Computed values

Crystal	Symmetry	Method	Average DOS within approximately ±0.2 eV of the Fermi level [states/eV per atom]
AuTlH4	Cmmm	DFT (PBE)	0.084